{"compound": "Cd2 Zn1", "space_group": "Fm-3m, #225", "method": "DFT (r2SCAN)", "bulk modulus [GPa]": 56}
{"compound": "B3 Ru2", "space_group": "P63/mmc, #194", "method": "r2SCAN with the coupling to phonons", "Sommerfeld coefficient γ in r2SCAN, with any correction for spin-orbit coupling [mJ/(mol K²)]": 2.45}
{"compound": "Ti4TaC4", "space_group": "I4/m", "method": "DFT (r2SCAN)", "spread of the superconducting gap over the Fermi surface in r2SCAN [%]": 61, "coherence length without defects in r2SCAN [nm]": 232, "London penetration depth without defects in r2SCAN [nm]": 64, "product of λ and the phonons' mean square energy in r2SCAN [meV²]": 1126, "logarithmic mean energy of the phonons that couple in r2SCAN [meV]": 32.3}
{"compound": "Hf1 O4 V1", "space_group": "C2/m, #12", "method": "hybrid DFT (HSE06)", "free path beyond which half of the heat is carried at 300 K by the Boltzmann equation in HSE06 [nm]": 53.7, "share of the heat-carrying phonons' scattering that is by four-phonon collisions at 300 K by the Boltzmann equation in HSE06 [%]": 7.9}
{"compound": "Ca1 Ge2 N2 Sr2", "space_group": "P21/m, #11", "method": "r2SCAN with the coupling to phonons", "Sommerfeld coefficient γ in r2SCAN [mJ/(mol K²)]": 2.79}
{"compound": "Sr2RhO4", "space_group": "I4/mmm", "method": "DFT (r2SCAN)", "remark": "the magnetic order is undecided", "net magnetic moment [μB per atom]": 0.2}
{"compound": "YCo9Si4", "space_group": "I4/mcm", "method": "r2SCAN, for the best-conducting or the mean polarisation", "remark": "above a zero of ε1 at 1.12 eV that is too damped to count", "energy of the lowest plasmon for the best-conducting or the mean polarisation [eV]": 18.99}
{"compound": "Cs1 Mo6 Se7(21-31)", "space_group": "R-3, #148", "method": "DFT (r2SCAN)", "work function [eV]": 4.8}
{"compound": "Au6 Ge1 Li5", "space_group": "Immm, #71", "method": "r2SCAN, intrinsic part, bands filled at 300 K", "spin Hall conductivity in r2SCAN with the spin along its own flow [ħ/e S/cm]": 104, "spin Hall conductivity in r2SCAN [ħ/e S/cm]": 321}
{"compound": "B1 Ge2 V5", "space_group": "I4/mcm, #140", "method": "DFT (r2SCAN)", "density [g/cm³]": 6.88, "energy above competing phases [meV/atom]": 49, "cohesive energy [eV/atom]": 5.16, "states at Fermi level [per eV per atom]": 0.54}
{"compound": "Mo1 N4 Zn3", "space_group": "Pmn21, #31", "system": "start: r²SCAN, carriers: holes", "method": "G0W0@r2SCAN, with spin-orbit coupling where it matters, at 300 K", "density-of-states mass of the holes by G0W0 [mₑ]": 1.40}
{"compound": "La6 O12 W1", "space_group": "R-3, #148", "method": "fully quasi-harmonic phonons in HSE06 (with r2SCAN's k-mesh correction)", "mean linear thermal expansion at 300 K in the full quasi-harmonic approximation by HSE06 [10⁻⁶/K]": 10.3}